DFT results

β-gallium sesquioxide, calcium–gallium complex (Ca_Ga–Ga_i), in its lowest form at each charge by HSE06 (remark: not checked against measurements) → lowest principal elastic dipole moment at charge +2 and EF = Ev (positive sign: defect expands the lattice) 15.1 eV, middle eigenvalue of the elastic dipole tensor, charge state +2, EF at the valence band maximum (positive for lattice expansion) 18.1 eV, most positive principal value of the elastic dipole tensor for charge state +2, Fermi level pinned at the VBM (positive for an expansive defect) 32.5 eV